DFT results

Task: estimate the PBEsol result for L10 NiFe (P4/mmm).
Answer: electronic density of states near the Fermi level (within about 0.4 eV) 0.832 states/eV per atom, DOS spin polarization near E<sub>F</sub> -20.95 % and maximum site-projected spin moment 2.567 μ_B
As measured, Fe0.5Ni0.5 (alloy, Fm-3m) has an ordered moment of 2.54 μB (single crystal, for Fe, 300 K, disordered, neutron scattering).

Task: estimate the SevenNet-0 (machine-learned potential) result for Si<sub>4</sub>AsN<sub>3</sub>O<sub>2</sub> (P1, #1).
Answer: Debye temperature derived from elastic moduli 507.0 K

Task: estimate the PBEsol result for Y<sub>3</sub>RhPd<sub>2</sub>InSn<sub>2</sub> (010) (Amm2, #38) (19.9 Å film).
Answer: work function 3.48 eV

Task: estimate the HSE06 result for La<sub>2</sub>AgSi<sub>2</sub> (P4/mbm, #127).
Answer: electronic density of states near the Fermi level (within about 0.4 eV) 0.447 states/eV per atom

Task: estimate the GFN1-xTB (tight binding) result for P substituting for Si (site 4 of 10) in SnGe2Si5 (P3m1) (1 in 30).
Answer: electronic density of states near the Fermi level (within about 0.4 eV) 0.198 states/eV per atom

Task: estimate the HSE06 result for La2YSc (Cm).
Answer: electronic density of states near the Fermi level (within about 0.4 eV) 1.114 states/eV per atom

Q: What does OFR2 give for Cr<sub>Ca</sub> in triclinic CaGe<sub>2</sub>O<sub>5</sub> (1 in 4)?
A: The cell spin magnetic moment is 4 μ_B and the maximum site-projected spin moment is 3.678 μ_B.

Q: What does BLYP+D3 give for Va<sub>Se</sub><sup>0</sup> (site 2 of 2) in CsRbLi<sub>2</sub>Se<sub>2</sub> (P4mm, #99) (48-atom cell, from the pure elements) (remark: doubtful: it includes the strain energy of another functional's geometry)?
A: The energy of formation is 5.82 eV.

Task: estimate the HISS result for Ba<sub>2</sub>Pt<sub>6</sub>SiAs (11-20) (R-3m, #166) (6.7 Å film) (remark: doubtful: it includes the strain energy of another functional's geometry).
Answer: E<sub>surf</sub> 0.94 J m⁻²

Task: estimate the PBEsol result for Zn<sub>Sb</sub> in Rb<sub>3</sub>SbF<sub>6</sub> (R3, #146) (1 in 4).
Answer: cell spin magnetic moment 1 μ_B and maximum site-projected spin moment 0.058 μ_B

Task: estimate the HSE06 result for Zn<sub>Al</sub> in Fe<sub>2</sub>AlB<sub>2</sub> (Cmmm, #65) (20% Zn).
Answer: electronic density of states near the Fermi level (within about 0.4 eV) 0.182 states/eV per atom, DOS spin polarization near E<sub>F</sub> -15.12 %, cell spin magnetic moment 16.51 μ_B and maximum site-projected spin moment 1.892 μ_B

Task: estimate the r²SCAN result for Mg<sub>3</sub>CuS<sub>2</sub>Te<sub>2</sub> (C2, #5).
Answer: calculated E<sub>g</sub> 0.00 eV

Q: What does PET-OMat-S (machine-learned potential) give for Va<sub>Pt</sub><sup>0</sup> in PtS<sub>2</sub> (Fd-3m, #227) (24-atom cell, S-rich) (remark: doubtful: the cell, or its vacuum, may be too small for this result)?
A: The energy of formation is 2.68 eV.

Task: estimate the PET-OMat-S (machine-learned potential) result for Ni<sub>Au</sub> in PtAu<sub>2</sub>Zn (P4/mmm, #123) (1 in 16).
Answer: substitution energy 0.07 eV

Q: What does TPSS give for HfTa<sub>2</sub>WC<sub>4</sub> (R3m, #160) (remark: doubtful: it includes the strain energy of another functional's geometry)?
A: The heat of formation is -0.63 eV/atom.

Task: estimate the HSE12+SOC result for the (010) surface of Ba3MgGe2 (Ibam) (7.7 Å film).
Answer: valence band maximum below the vacuum level 2.01 eV